Simulation summary

crystal, symmetry, system, theory, remark, result
MoSSe, -, "substitutional Cl on the Se site in a sheet, 12.5% Cl-doped", r²SCAN, -, VBM depth below vacuum 4.60 eV
tetragonal Zn2SiO4, I-42d, "neutral H at an interstitial site, relative to the pure elements, supercell of 28 atoms", LDA, doubtful: it includes the strain energy of another functional's geometry, defect formation enthalpy ΔH_f 1.44 eV
rhombohedral HfZrCN, R3m, "substitutional O on the C site, 1 of 7 replaced", LDA, doubtful: it includes the strain energy of another functional's geometry, substitution energy E_sub -4.10 eV
VMoN2, P-3m1, "(10-10) surface, 4.8 Å film", r²SCAN, doubtful: it includes the strain energy of another functional's geometry, specific surface energy 2.23 J m-2
ZrTaSe2Te2, P2/m, "neutral Zr-on-Se antisite, 24-atom cell, from the pure elements", PET-MAD-S 1.6 (machine-learned potential), -, defect formation enthalpy ΔH_f 2.50 eV
monoclinic ordered MoS0.5Se1.5, P2/m, "two-dimensional structure, 1L", LDA, doubtful: it includes the strain energy of another functional's geometry, formation energy per atom -0.75 eV/atom
L11 NiCu, R-3m, -, PBEsol, -, average volume per atom 10.7 Å3/atom
NbWS4, -, sheet, r²SCAN, doubtful: it includes the strain energy of another functional's geometry, formation energy per atom -1.05 eV/atom